r²SCAN+rVV10//rev-vdW-DF2 run on the reaction Ti(CH3)* → Ti(CH2)* + H* on Al-terminated γ-TiAl(110) (remark: the same calculation in rev-vdW-DF2 missed its lab check; the energy of spin polarization is rev-vdW-DF2's; the barrier may be too low, as DFT didn't follow the whole path; the slab's lower magnetic state isn't used) finished: forward barrier E_a,fwd, referenced to the adsorbed reactant = 0.82 eV
detailed balance with unit sticking on optB88-vdW//rev-vdW-DF2 run on C2H2(ads) on NiSi(111) with Ni/Si termination (remark: the same calculation in rev-vdW-DF2 missed its lab check on binding energies) finished: desorption rate constant at 200 °C, log10(k/s⁻¹) = -10.8, desorption rate constant at 300 °C, log10(k/s⁻¹) = -5.9, desorption rate constant at 400 °C, log10(k/s⁻¹) = -2.5
scalar-relativistic r²SCAN run on an isolated pair of neutral Rh and Pd atoms, lowest electronic state found finished: ΔE from the lowest to the next-lowest electronic configuration found at R = 1.1 Å = 0.76 eV, ΔE from the lowest to the next-lowest electronic configuration found at R = 1.2 Å = 0.39 eV, ΔE from the lowest to the next-lowest electronic configuration found at R = 1.3 Å = 0.96 eV, ΔE from the lowest to the next-lowest electronic configuration found at R = 1.4 Å = 0.79 eV, ΔE from the lowest to the next-lowest electronic configuration found at R = 1.5 Å = 0.35 eV, ΔE from the lowest to the next-lowest electronic configuration found at R = 1.6 Å = 0.18 eV
r2SCAN meta-GGA run on the (0001) twin boundary in WC-type MoP finished: r_max of interstitial sites (site centre to nearest nucleus) = 2.03 Å